First-principles data

Q: What does HSE give for Ir<sub>Mg</sub> in chalcopyrite MgSiP<sub>2</sub> (1 in 10) (remark: doubtful)?
A: The calculated largest energy gap near the Fermi level is 0.497 eV.
Measurements on undoped MgSiP2 (chalcopyrite, I-42d) find a band gap of 2.03 eV.

Q: What does r²SCAN+rVV10 give for La<sub>Y</sub> (site 2 of 2) in CaY<sub>2</sub>ZrO<sub>6</sub> in R3, #146 (1 in 8)?
A: The substitution energy is 0.48 eV.